Computed values

[r²SCAN] Ga-Zn-O in the amorphous phase (Ga:Zn at. ratio 5:1), Ga atom (bonded to 5 O; 3.24 Å from the defect) at interstitial H (charge -1; as a hydroxyl; nearest metals Ga at 2.4 Å, Ga at 2.6 Å, Zn at 2.6 Å, Ga at 2.7 Å and Zn at 2.9 Å) (remark: not checked against measurements; a learned potential made the glass; metals trap two of the electrons; includes a lasting rearrangement of the glass; without the cell's charged background, about 0.2 eV higher per unit of positive charge; with the core hole its sign may differ): Ga 1s BE shift (initial state only) vs. mean Ga BE of the defect-free film = 0.32 eV, Ga 1s binding energy shift in the initial-state approximation, relative to the same atom without the defect = 0.24 eV